Computed values

r²SCAN+rVV10 run on free-standing (100) slab of polar orthorhombic (Pca21) ZrO2 with 6 cation layers, polar axis ∥ c, 1 O_ads (peroxide)/26 Å² on each face (remark: the same calculation in HSE06 missed its lab check; it may have no barrier to the lower form; only metastable; the k-mesh can miss a band edge) finished: ionization energy from the bulk VBM averaged over both surfaces = 7.69 eV
r²SCAN+rVV10 run on a free-standing (211) film of 3 cation layers cut from antipolar orthorhombic (Pbca) HfO2, indexed on a 10.0 × 5.2 × 5.0 Å cell, bare (remark: not checked against measurements; the k-mesh can miss a band edge) finished: mean IE of the two faces = 7.02 eV, E_vac − E_CBM averaged over both faces = 2.78 eV, theoretical bandgap energy (counting any surface states) = 4.24 eV